Computed values

1. methylated a-SiO2 representing SiOCH, with surface densities of 2.8 nm⁻² for Si-CH3 and 1.4 nm⁻² for OH, reaction C-H* + RuO4 → C-(RuO4·H)* at a full inhibitor layer of 1,3-dimethylimidazol-2-ylidene (bound by IMe + H* → C5H9N2*; 0.7 per nm²), 1.45 nm² supercell, gas pressure 10 Pa: transition-state theory on r²SCAN+rVV10 (remark: not checked against measurements; an unconfirmed saddle; one patch of a glass that a learned potential made; the product can fall back, so it assumes a further step that takes 1 s; the slab may have a lower form; with estimated vibrations) log10 of the net rate per site in s⁻¹ at 150 °C, ignoring competing reactions -8.2, log10 of the net rate per site in s⁻¹ at 250 °C, ignoring competing reactions -6.7, log10 of the net rate per site in s⁻¹ at 350 °C, ignoring competing reactions -6.2